Formula & Case & Method & Remark & Sr 3d5/2 BE (vs. E_vac, one-point calibration to experiment) [eV] \\
\hline
gaseous bis(pentamethylcyclopentadienyl)strontium (Sr(C5Me5)2) & Sr atom (bonded to 10 C), isolated, in vacuum & HSE06 ΔSCF on r2SCAN+rVV10 geometries & its lab check passed, but lacked some of these elements; its calibration, in a metal, may not carry over & 138.78 \\